Compound	Case	Theory	Wiberg bond order (WBO) of the tantalum–nitrogen bond to the leaving group
transition state in the aqueous cleavage of the Ta-N bond of TaO(OH)2-NHTaO(OH)2 (a cluster model of the oxidised surface of a nitride of Ta) by acid hydrolysis with H3O⁺	3 further explicit waters, etchant at 1 mol/L, hydrolysis; at this point: Ta-N breaks	ωB97M-V/SMD//B3LYP-D4	0.07